Simulation summary

r²SCAN run on intermetallic La4GaSn3 (space group Pmm2, No. 25) finished: mean Bader charge (La) = 1.30 e, mean Bader charge (Ga) = -1.18 e, mean Bader charge (Sn) = -1.33 e
r²SCAN run on intermetallic Y2MnGa8 (space group P4/mmm, No. 123) finished: mean Bader charge (Y) = 1.50 e, mean Bader charge (Mn) = 0.15 e, mean Bader charge (Ga) = -0.39 e
r²SCAN+rVV10 run on rubidium antimonide RbSb2 (space group C2/m, No. 12) finished: mean Bader charge (Rb) = 0.76 e, mean Bader charge (Sb) = -0.38 e
r²SCAN+U run on zirconium vanadium oxide ZrVO4 (space group I41md, No. 109) finished: mean Bader charge (Zr) = 2.69 e, mean Bader charge (V) = 2.25 e, mean Bader charge (O) = -1.24 e
r²SCAN+rVV10 run on Cs3As2Br9 (space group P-3m1, No. 164) finished: mean Bader charge (Cs) = 0.86 e, mean Bader charge (As) = 1.04 e, mean Bader charge (Br) = -0.52 e
r²SCAN run on silver gold selenide AgAuSe (space group Cmcm, No. 63) finished: mean Bader charge (Ag) = 0.38 e, mean Bader charge (Au) = -0.06 e, mean Bader charge (Se) = -0.32 e
r²SCAN run on V12AuGa3 (space group Pmmm) finished: mean Bader charge (V) = 0.47 e, mean Bader charge (Au) = -2.04 e, mean Bader charge (Ga) = -1.19 e
r²SCAN run on Ba2Pd4GaSn (space group P-3m1) finished: mean Bader charge (Ba) = 1.28 e, mean Bader charge (Pd) = -0.72 e, mean Bader charge (Ga) = 0.15 e, mean Bader charge (Sn) = 0.17 e
r²SCAN run on SrCoRhP2 (space group I-4m2) finished: mean Bader charge (Sr) = 1.44 e, mean Bader charge (Co) = 0.25 e, mean Bader charge (Rh) = -0.34 e, mean Bader charge (P) = -0.67 e
r²SCAN run on intermetallic CaAu2ZnGa (space group I-4m2, No. 119) finished: mean Bader charge (Ca) = 1.47 e, mean Bader charge (Au) = -1.13 e, mean Bader charge (Zn) = 0.37 e, mean Bader charge (Ga) = 0.42 e
r²SCAN run on lanthanum platinum tin silicide La2Pt3SnSi4 (space group P-4m2, No. 115) finished: mean Bader charge (La) = 1.58 e, mean Bader charge (Pt) = -1.70 e, mean Bader charge (Sn) = 0.16 e, mean Bader charge (Si) = 0.45 e
r²SCAN run on indium gallium fluoride In3GaF6 (space group Fm-3m, No. 225) finished: mean Bader charge (In) = 0.94 e, mean Bader charge (Ga) = 2.18 e, mean Bader charge (F) = -0.83 e
r²SCAN run on yttrium zinc silicide YZnSi (space group P63/mmc, No. 194) finished: mean Bader charge (Y) = 1.68 e, mean Bader charge (Zn) = -0.58 e, mean Bader charge (Si) = -1.10 e
r²SCAN run on calcium platinum germanide CaPt3Ge2 (space group C2/m, No. 12) finished: mean Bader charge (Ca) = 1.45 e, mean Bader charge (Pt) = -0.76 e, mean Bader charge (Ge) = 0.41 e
r²SCAN run on intermetallic ScPd4Pt (space group Cmmm, No. 65) finished: mean Bader charge (Sc) = 1.69 e, mean Bader charge (Pd) = -0.24 e, mean Bader charge (Pt) = -0.75 e
r²SCAN run on Sr3Au9Ga2 (space group Immm) finished: mean Bader charge (Sr) = 1.47 e, mean Bader charge (Au) = -0.59 e, mean Bader charge (Ga) = 0.47 e